Calculated properties

We ran r2SCAN on NbW (Cmmm, No. 65) (on the lattice of VW) and found that its density of states within about 0.2 eV of the Fermi level is 0.460 states/eV per atom and its mean Fermi velocity is 9.741 10⁵ m/s. We ran PBE+D3(BJ) on CuFPPb (P4/mmm, No. 123) and found that its density of states within about 0.2 eV of the Fermi level is 0.198 states/eV per atom and its mean Fermi velocity is 10.25 10⁵ m/s. When CGe<sub>2</sub>Si (P3m1, No. 156) (-1.5% biaxial strain in the (0001) plane) is calculated with PBE (remark: doubtful), the density of states within about 0.2 eV of the Fermi level is 0.163 states/eV per atom. We ran AM05 on AlIn<sub>3</sub>NSb<sub>3</sub> (Pmm2, No. 25) (-0.5% biaxial strain in the (001) plane) and found that its density of states within about 0.2 eV of the Fermi level is 0.228 states/eV per atom. When Fe2CoPd (P-6m2) is calculated with PBE, the density of states within about 0.2 eV of the Fermi level is 1.259 states/eV per atom, the mean Fermi velocity is 2.275 10⁵ m/s, the spin polarisation near the Fermi level is -74.06 %, the largest spin moment on one atom is 2.714 μB, the Drude plasma energy (mean over directions) is 5.438 eV and the Drude plasma energy (in the basal plane) is 5.830 eV. We ran MS2 on SiSn (P-3m1) (remark: doubtful) and found that its density of states within about 0.2 eV of the Fermi level is 0.229 states/eV per atom. We ran PBEsol on RuSi<sub>2</sub> (Fm-3m, No. 225) (on the lattice of CoSi2) and found that its density of states within about 0.2 eV of the Fermi level is 0.588 states/eV per atom, its mean Fermi velocity is 6.464 10⁵ m/s, its elastic constant C11 is 346.2 GPa, its elastic constant C12 is 385.1 GPa and its elastic constant C44 is -37.23 GPa. We ran PBEsol on Fe<sub>2</sub>Ni<sub>4</sub>PdPt (Pmmm, No. 47) (+1% biaxial strain in the (001) plane) and found that its density of states within about 0.2 eV of the Fermi level is 0.815 states/eV per atom, its spin polarisation near the Fermi level is -62.38 %, its largest spin moment on one atom is 2.992 μB, its energy relative to the unstrained cell is 2.018 meV/atom and its mean in-plane stress, positive in tension is 2.727 GPa. When FeIn<sub>2</sub>O<sub>6</sub>Ru (R3, No. 146) is calculated with WC (remark: doubtful: the average over energy may be far from the value at the Fermi level itself, and can even change the other way), the density of states within about 0.2 eV of the Fermi level is 0.712 states/eV per atom and the spin polarisation near the Fermi level is 9.31 %. We ran PW91 on AsBaFe<sub>2</sub>P (I4mm, No. 107) (+3% biaxial strain in the (110) plane) and found that its density of states within about 0.2 eV of the Fermi level is 0.600 states/eV per atom. We ran PBEsol on BaO<sub>6</sub>SrTa<sub>2</sub> (Amm2, No. 38) and found that its density of states within about 0.2 eV of the Fermi level is 0.244 states/eV per atom. We ran PBE on TaW6Mo (P2/m) (-1% biaxial strain in the (001) plane) and found that its density of states within about 0.2 eV of the Fermi level is 0.420 states/eV per atom, its energy relative to the unstrained cell is 4.847 meV/atom and its mean in-plane stress, positive in tension is -4.966 GPa. When CoAl (Pmm2) (started as Pmm2) is calculated with LDA, the density of states within about 0.2 eV of the Fermi level is 0.966 states/eV per atom, the spin polarisation near the Fermi level is -42.35 % and the largest spin moment on one atom is 1.055 μB. We ran r2SCAN on FeNiO<sub>2</sub> (P4/mmm, No. 123) and found that its density of states within about 0.2 eV of the Fermi level is 0.617 states/eV per atom, its mean Fermi velocity is 1.535 10⁵ m/s, its spin polarisation near the Fermi level is -100 % and its largest spin moment on one atom is 3.780 μB. When ZrCu5 (F-43m) is calculated with PBE, the density of states within about 0.2 eV of the Fermi level is 0.571 states/eV per atom. We ran PBEsol on Na<sub>2</sub>S<sub>4</sub>WZr (P-6m2, No. 187) (+1.5% biaxial strain in the (11-20) plane) and found that its density of states within about 0.2 eV of the Fermi level is 0.701 states/eV per atom. When NbSi<sub>2</sub>Ti (Immm, No. 71) is calculated with PBEsol, the density of states within about 0.2 eV of the Fermi level is 0.485 states/eV per atom and the mean Fermi velocity is 5.442 10⁵ m/s. We ran r2SCAN on BMo<sub>3</sub> (Cmcm, No. 63) and found that its density of states within about 0.2 eV of the Fermi level is 0.607 states/eV per atom. We ran PW91 on Cu<sub>2</sub>HfSc (Pm, No. 6) and found that its density of states within about 0.2 eV of the Fermi level is 0.723 states/eV per atom and its mean Fermi velocity is 2.261 10⁵ m/s. We ran rSCAN on HNb (I4/mmm, No. 139) and found that its density of states within about 0.2 eV of the Fermi level is 0.418 states/eV per atom and its mean Fermi velocity is 5.573 10⁵ m/s. When CuPt-ordered AsGa<sub>2</sub>Sb (-2.25% biaxial strain in the (0001) plane) is calculated with LDA (remark: doubtful: the average over energy may be far from the value at the Fermi level itself, and can even change the other way), the density of states within about 0.2 eV of the Fermi level is 0.023 states/eV per atom. When AlNbRuTi (F-43m, No. 216) (at 7.5 GPa) is calculated with PBE, the density of states within about 0.2 eV of the Fermi level is 1.257 states/eV per atom and the mean Fermi velocity is 2.548 10⁵ m/s. When Hf<sub>2</sub>N<sub>5</sub>Zr<sub>3</sub> (I4/mmm, No. 139) is calculated with rSCAN, the density of states within about 0.2 eV of the Fermi level is 0.309 states/eV per atom. When AgAlTe<sub>2</sub> (Amm2, No. 38) is calculated with PBE+D3(BJ), the density of states within about 0.2 eV of the Fermi level is 0.240 states/eV per atom and the mean Fermi velocity is 9.097 10⁵ m/s.